With r2SCAN+U, we obtain for a random alloy of Ca0.125Y0.875VO3 (space group Pnma) an average nearest-neighbor distance d(Ca–O) of 2.49 Å and an average nearest-neighbor distance d(Y–O) of 2.42 Å. Calculations on a random substitutional alloy of CuTiCoS₄ (space group Fd-3m) with DFT (r2SCAN) yield an average nearest-neighbor distance d(Ti–S) of 2.43 Å and an average nearest-neighbor distance d(Co–S) of 2.30 Å. With r2SCAN+rVV10, we obtain for a random substitutional alloy of Nb₀.₂₂₂Ta₀.₇₇₈S₃ (space group P2₁/m) an average nearest-neighbor distance d(Nb–S) of 2.56 Å and an average nearest-neighbor distance d(Ta–S) of 2.54 Å. With DFT (r2SCAN), we obtain for a random substitutional alloy of CoGa₀.₇₃₃Zr₀.₂₆₇ (space group Pm-3m) an average nearest-neighbor distance d(Co–Ga) of 2.54 Å and an average nearest-neighbor distance d(Co–Zr) of 2.62 Å. Calculations on a random substitutional alloy of Sr₀.₁Ca₀.₉WO₄ (space group I4₁/a) with DFT (r2SCAN) yield an average nearest-neighbor distance d(Sr–O) of 2.54 Å and an average nearest-neighbor distance d(Ca–O) of 2.46 Å. With DFT (r2SCAN), we obtain for a random substitutional alloy of Ba₂LaNb₀.₂₅Bi₀.₇₅O₆ (space group C2/m) an average nearest-neighbor distance d(Nb–O) of 2.01 Å and an average nearest-neighbor distance d(Bi–O) of 2.11 Å. With DFT (r2SCAN), we obtain for a random substitutional alloy of InN₀.₉₇₇Sb₀.₀₂₃ (space group P6₃mc) an average nearest-neighbor distance d(In–N) of 2.17 Å and an average nearest-neighbor distance d(In–Sb) of 2.64 Å. Calculations on a random alloy of Y0.75La0.25B6 (space group Pm-3m) with DFT (r2SCAN) yield an average nearest-neighbor distance d(Y–B) of 3.01 Å and an average nearest-neighbor distance d(La–B) of 3.03 Å. Calculations on a random substitutional alloy of YNb₀.₉Ta₀.₁O₄ (space group C2/c) with DFT (r2SCAN) yield an average nearest-neighbor distance d(Nb–O) of 1.89 Å and an average nearest-neighbor distance d(Ta–O) of 1.89 Å. With r2SCAN+rVV10, we obtain for a random substitutional alloy of Pt₀.₆₅Mo₀.₃₅Se₂ (space group P-3m1) an average nearest-neighbor distance d(Pt–Se) of 2.52 Å and an average nearest-neighbor distance d(Mo–Se) of 2.57 Å. Calculations on a random substitutional alloy of (Ag₀.₂₅Cu₀.₇₅)₂ZnSiS₄ (space group Pc) with DFT (r2SCAN) yield an average nearest-neighbor distance d(Ag–S) of 2.51 Å and an average nearest-neighbor distance d(Cu–S) of 2.32 Å. Calculations on a random alloy of CuAl0.25B0.75Se2 (space group I-42d) with DFT (r2SCAN) yield an average nearest-neighbor distance d(Al–Se) of 2.37 Å and an average nearest-neighbor distance d(B–Se) of 2.10 Å. With DFT (r2SCAN), we obtain for a random substitutional alloy of (Y₀.₁₀₄In₀.₈₉₆)₂O₃ (space group Ia-3) an average nearest-neighbor distance d(Y–O) of 2.26 Å and an average nearest-neighbor distance d(In–O) of 2.19 Å. Calculations on a random alloy of Fe0.75Cr0.25 (space group Im-3m) with DFT (r2SCAN) (remark: One of its two starts of the spins gave no result, and may have been far lower, so its energies are only upper limits) yield an average NN distance d(Fe–Fe) of 2.48 Å, an average nearest-neighbor distance d(Fe–Cr) of 2.51 Å and an average NN distance d(Cr–Cr) of 2.47 Å. With DFT (r2SCAN), we obtain for a random alloy of Ba5Nb2.5Ta1.5O15 (space group P-3m1) an average nearest-neighbor distance d(Nb–O) of 1.96 Å and an average nearest-neighbor distance d(Ta–O) of 1.96 Å. With r2SCAN+rVV10, we obtain for a random alloy of AgAlTe1.5S0.5 (space group I-42d) an average nearest-neighbor distance d(Ag–Te) of 2.78 Å, an average nearest-neighbor distance d(Ag–S) of 2.59 Å, an average nearest-neighbor distance d(Al–Te) of 2.61 Å and an average nearest-neighbor distance d(Al–S) of 2.29 Å.